DFT results

[r2SCAN] La2Bi (I4/mmm): bulk modulus K = 49 GPa